First-principles data

| Crystal | Space group | Method | Bulk modulus B_0 [GPa] |
|---|---|---|---|
| triclinic MgSO3·5H2O | #1 | r2SCAN+rVV10 | 37 |
| LiZnIn3Bi4 | P-43m | r2SCAN+rVV10 | 39 |
| hexagonal dysprosium orthoferrite | #185 | r2SCAN meta-GGA | 172 |
| hexagonal Os5Ir2B7 | #187 | r2SCAN meta-GGA | 361 |
| monoclinic Li3YMn2Zr2N6 | #8 | r2SCAN meta-GGA | 140 |
| orthorhombic FeO2 (iron dioxide) | #60 | r2SCAN meta-GGA | 203 |
| monoclinic LiBe3O2(BO3) | #4 | r2SCAN meta-GGA | 154 |
| ScTi4Mn2 | I4/mmm | DFT (PBEsol) | 126 |